{"compound": "cuprite copper(I) oxide", "system": "N_O", "method": "r2SCAN", "Q_Bader(N), q = -1 [e]": -1.25}
{"compound": "gaseous Mo(SiH3)I3", "method": "ωB97M-V//ωB97X-D3(BJ)", "remark": "the singlet is spin-contaminated, so the true gap may be twice this", "singlet–triplet gap (E_S − E_T) [kJ/mol]": 38.0}
{"compound": "a-Si₃N₄ with 4.3 NH₂/nm² and 4.3 NH/nm²", "system": "reaction N-H* + Ru(tmm)(CO)3 → N-Ru(CO)3(tmm·H)* (Ru(tmm)(CO)3 = tricarbonyl(trimethylenemethane)ruthenium) at a full inhibitor layer of butyltrihydroxysilane (bound by Si(nBu)(OH)3 + NH2* → SiC4H11O3* + NH3; 3.4 per nm²), less one molecule per cell,, surface cell area 1.16 nm²", "method": "HSE06-D3(BJ)//r2SCAN+rVV10", "remark": "not checked against measurements; its edge-sharing tetrahedra may be unusually reactive; one patch of a glass that a learned potential made; the reference layer relaxed to a lower form; the slab has a lower form", "apparent barrier (transition state vs. separated reactants) [eV]": 1.41, "activation energy from the adsorbed state [eV]": 2.11, "inhibitor-induced shift in transition-state energy (inhibited minus uninhibited surface, each at its best site) [eV]": 1.06, "reaction energy with the products still adsorbed, referenced to the separated reactants [eV]": 0.72}
{"compound": "the gas-phase reaction Al(N(CH3)2)2(MeCp) → Al(N(CH3)2)2 + MeCp", "method": "optB88-vdW//PBE0-D3(BJ)", "remark": "not checked against measurements", "enthalpy of reaction at 298 K [kJ/mol]": 279.4}
{"compound": "isolated neutral Mn–Ga atom pair", "system": "most stable electronic state found within the spin-unrestricted approach", "method": "scalar-relativistic LDA", "remark": "unlike r2SCAN's", "number of unpaired electrons (n_α − n_β) at r = 1.1 Å": 0.00}
{"compound": "freestanding HfO₂ membrane with (001) faces and 6 cation layers, derived from the antipolar orthorhombic Pbca polymorph", "system": "lattice allowed to relax in the film plane, areas evaluated as cut, nothing adsorbed, axes of the 10.0 × 5.2 × 5.0 Å cell", "method": "one-shot HSE06 on r2SCAN+rVV10 orbitals and geometries", "remark": "this method missed its lab check; the k-mesh can miss a band edge", "depth of the bulk valence band maximum below the average of the two surface vacuum levels [eV]": 8.62}
{"compound": "atomic H adsorbed on Al/Ir-terminated IrAl(110) precovered with 3.9 Al per nm²", "system": "supercell area of 1.02 nm²", "method": "rev-vdW-DF2", "remark": "this method missed its lab check on clean surfaces", "formation energy relative to H₂(g) [eV]": -0.62, "ΔΔE_ads vs. clean surface (positive = weaker binding) [eV]": 0.00}
{"compound": "two-dimensional GeS monolayer with the SnS-type lattice", "system": "biaxial strain of -4%, optimized from a polar starting geometry", "method": "HSE06 on r2SCAN+rVV10 geometries", "remark": "not checked against measurements", "valence band maximum relative to the vacuum above (at 0.78 of the way from Γ to X) [eV]": -5.301, "energy of the conduction band bottom at the zone centre with the top-side vacuum level set to zero [eV]": -3.379}
{"compound": "densified amorphous SiO2", "system": "one H2 molecule, at one cell's bottleneck, in a ring of 10 Si and 10 O atoms, centred 2.13 Å from the nearest atom of the undisturbed glass, closest contact H to O 2.19 Å", "method": "r2SCAN+rVV10", "remark": "the glass is a bond-switching model", "jump distance [angstrom]": 4.5, "maximum host-atom displacement between the endpoints of the migration step [angstrom]": 0.2, "E_m of that single hop from its higher-energy site (coarser settings) [eV]": 0.40, "ΔE‡ for that one hop from the deeper to the shallower site (coarser settings) [eV]": 0.63}
{"compound": "3C-silicon carbide", "system": "Pt_C, q = +2, defect density 1×10²⁰ cm⁻³, without phonon-carrier scattering", "method": "PBEsol (partly with r2SCAN force constants) + T-matrix and Boltzmann transport", "remark": "the same calculation in r2SCAN missed its lab check on dopants that give free carriers; from a small supercell, whose images affect the defect strongly", "κ_L (300 K, defect mass perturbation only) [W/(m K)]": 153}
{"compound": "cleavage of chlorine from surface-bound SiClF, with SiF and Cl both staying adsorbed, on Mo₅Si₃(110) terminated by silicon", "method": "rev-vdW-DF2", "remark": "this method missed its lab check", "activation barrier relative to the adsorbed reactant [eV]": 0.82}
{"compound": "gas-phase reaction Al(CH3)3 + Si(O)(OSiH3)3 → Al(CH2)(CH3)2 + Si(OH)(OSiH3)3", "system": "second reactant: a molecular model of a non-bridging oxygen, which is an Si-O radical; surface modeled: silica", "method": "PW6B95-D3(BJ)//ωB97X-D3(BJ)", "remark": "not checked against measurements; the pair has a much lower bound form, so the molecule may stay on the site instead", "ΔH_rxn at 298 K [kJ/mol]": -91.3}